DFT (PBEsol) run on Sn replacing W at the (114)[11̄0] STGB in C11b WSi₂, 0.82 nm² per solute atom (remark: not checked against measurements) finished: minimum segregation energy over all sites, relative to a substitutional site in bulk WSi₂ (negative if bound) = -2.43 eV